* thermal ALD of NiSi2 on Si-terminated NiSi2(111) from Ni(dmap)2, then SiH3N(CH3)2, doses: 10 Pa for 2 s then 100 Pa for 10 s, with 5 s purges, dmap: 1-dimethylamino-2-propoxide: a mean-field microkinetic model on RPBE//rev-vdW-DF2 (worse than guessing on published processes) (remark: this model missed its lab check; growth from the precursor alone may be false; the model has no sink for the precursor's carbon, so any that stays limits growth; saturation is unsure, as dense layers rebuild the surface; no growth of NiSi2; that may be false, as this functional puts deposition too far uphill) net Ni loading per cycle at T = 400 °C 0.00 atoms/nm², net Si loading per cycle at T = 400 °C 0.00 atoms/nm²
* thermal ALD of Ni2Si on Ni-terminated δ-Ni2Si(100) (axes b < a < c) from Ni(CH2CHCH2)Cp, then Si2H6, doses: 10 Pa for 2 s then 100 Pa for 10 s, with 5 s purges: a mean-field microkinetic model on optB88-vdW//rev-vdW-DF2 (worse than guessing on published processes) (remark: this model missed its lab check; growth from the precursor alone may be false; the precursor already loosens a ligand as it lands; the model has no sink for the precursor's carbon, so any that stays limits growth; saturation is unsure, as dense layers rebuild the surface; no growth of Ni2Si, with solid C favoured; that may be false, as this functional puts deposition too far uphill) net Ni loading per cycle at T = 100 °C 0.00 atoms/nm², net Si loading per cycle at T = 100 °C 0.00 atoms/nm², net Ni loading per cycle at T = 200 °C 0.00 atoms/nm², net Si loading per cycle at T = 200 °C 0.00 atoms/nm², net Ni loading per cycle at T = 300 °C 0.00 atoms/nm², net Si loading per cycle at T = 300 °C 0.00 atoms/nm²